PET-OMAD-S (machine-learned potential) run on LiBiNb2O6 (No. 123) finished: volume = 12.7 Å³/atom